Calculated properties

When the gas-phase ligand exchange Rh(C2H4)2(acac) + AlH3 → RhH(C2H4)2 + AlH2(acac) (acac: acetylacetonate) is calculated with r2SCAN-D4//ωB97X-D3(BJ) (remark: not checked against measurements), the transition-state enthalpy at 298 K (relative to the separated reactants, singlet path, step 2 of 2) is -156.1 kJ/mol.

When hydrolysis of the Si–N bond in the SiBN cluster model Si(NH2)3-NHBH2 by H2O in aqueous solution (associative pathway in pure water, 3 extra explicit H2O) is calculated with ωB97M-V/SMD//B3LYP-D4 (remark: this method missed its lab check), the electronic energy of the product complex relative to the separated reactants is -115.1 kJ/mol.